r2SCAN+U gives CrAgO4 (#85) a density of 4.08 g/cm³ and an energy above competing phases of 79 meV/atom. DFT-r2SCAN gives Hf2Mo2N (P4/mmm) a density of 12.43 g/cm³, an energy above competing phases of 49 meV/atom, a cohesive energy of 6.58 eV/atom and a states at Fermi level of 0.49 per eV per atom. DFT-r2SCAN predicts that VTiTbN4 (#62) has a density of 6.90 g/cm³ and an energy above competing phases of 112 meV/atom. DFT-r2SCAN predicts that ScSi3N5 (#62) has a density of 3.31 g/cm³, an energy above competing phases of 71 meV/atom and a cohesive energy of 6.07 eV/atom. DFT-r2SCAN gives Ta2In2O5 (#38) a density of 7.42 g/cm³, an energy above competing phases of 35 meV/atom, a cohesive energy of 6.25 eV/atom and a states at Fermi level of 0.11 per eV per atom. DFT-PBEsol gives Sn2InRh4Co2Ti2Li (#139) a density of 9.41 g/cm³, an energy above competing phases of 27 meV/atom and a states at Fermi level of 0.36 per eV per atom. DFT-r2SCAN gives Ca3Hf2Ge (P21/m) a density of 5.04 g/cm³, an energy above competing phases of 74 meV/atom, a cohesive energy of 4.10 eV/atom and a states at Fermi level of 0.45 per eV per atom. DFT-r2SCAN gives SrRbCsSi4 (#198) a density of 3.06 g/cm³, an energy above competing phases of 30 meV/atom and a cohesive energy of 3.36 eV/atom. DFT-r2SCAN predicts that Cu5GaO4 (P21/c) has a density of 6.41 g/cm³, an energy above competing phases of 76 meV/atom and a cohesive energy of 4.20 eV/atom. DFT-r2SCAN predicts that MgSi5 (#11) has a density of 2.36 g/cm³, an energy above competing phases of 130 meV/atom, a cohesive energy of 4.10 eV/atom and a states at Fermi level of 0.10 per eV per atom. r2SCAN+rVV10 predicts that AgCu3PO2 (#1) has a density of 6.64 g/cm³, an energy above competing phases of 88 meV/atom, a cohesive energy of 4.33 eV/atom and a states at Fermi level of 0.18 per eV per atom. DFT-r2SCAN predicts that In2Pt7Y (#139) has a density of 14.92 g/cm³, a cohesive energy of 5.41 eV/atom and a states at Fermi level of 0.468 per eV per atom. Experiment gives AlF3 (R-3c) a density of 3.197 g/cm³ (293 K) and a cohesive energy of 5.35 eV per atom (heats of formation). DFT-r2SCAN predicts that α-AlF3 (#167) has a density of 3.24 g/cm³, an energy above competing phases of -3833 meV/atom and a cohesive energy of 5.43 eV/atom. r2SCAN+rVV10 predicts that CrVTe4 (P21/c) has a density of 6.69 g/cm³, an energy above competing phases of 18 meV/atom, a cohesive energy of 3.56 eV/atom and a states at Fermi level of 0.17 per eV per atom. DFT-r2SCAN predicts that Al4HfGeSb (#25) has a density of 5.32 g/cm³, an energy above competing phases of 196 meV/atom, a cohesive energy of 4.01 eV/atom and a states at Fermi level of 0.26 per eV per atom. r2SCAN+rVV10 predicts that Ag3As2 (P3) has a density of 8.20 g/cm³, an energy above competing phases of 44 meV/atom, a cohesive energy of 3.08 eV/atom and a states at Fermi level of 0.24 per eV per atom.